Simulation summary

Compound & Theory & Remark & Nearest Nb neighbor distance at the minimum-energy binding site [Å] & Perpendicular height over the clean surface's highest atom, in the most favorable site [Å] & Bader charge q in the most favorable site [e] & Magnitude of the Hirshfeld atomic spin population N↑ − N↓ of the adatom at the minimum-energy site [μB] \\
\hline
isolated niobium adatom on a two-layer pseudomorphic niobium film on the (110) surface of molybdenum & r2SCAN+rVV10 & functionals disagree on its spin; the added element's arrangement is assumed & 2.57 & 1.92 & -0.01 & 1.35 \\